Computed values

crystal; space group; functional; calculated band gap [eV]
BaZrSe3; Cmc2_1; hybrid DFT (HSE06); 0.12
Cu2(OH)3Cl; C2/m; DFT (r2SCAN); 0.48